inverse perovskite Ca3PbO, +2% [110] uniaxial strain by r²SCAN => lowest ω_opt(Γ) (< 0 if imaginary) 89.76 cm^-1